{"compound": "freestanding Hf0.5Zr0.5O2 membrane with (110) faces and 8 cation layers, derived from the monoclinic P21/c polymorph", "system": "Hf and Zr on alternating planes, each surface covered with 3 HF per 38 Å² cell", "method": "PBEsol on r²SCAN+rVV10 geometries", "remark": "not checked against measurements; sensitive to the arrangement of H", "absolute vacuum-level difference between the two surfaces [eV]": 0.11}